{"formula": "cubic Mn2W", "sg": "Fd-3m", "xc": "RPA@r2SCAN", "ΔEf [eV/atom]": -0.05}
{"formula": "orthorhombic AlPd2Mg2", "sg": "Immm", "xc": "optB88-vdW", "remark": "doubtful: it includes the strain energy of another functional's geometry", "ΔEf [eV/atom]": -0.68}
{"formula": "trigonal VWTiC3", "sg": "P3m1", "xc": "PBEsol", "ΔEf [eV/atom]": -0.49}
{"formula": "rhombohedral AlBiPAs", "sg": "R3m", "xc": "r2SCAN+D3(BJ)-ATM", "ΔEf [eV/atom]": -0.10}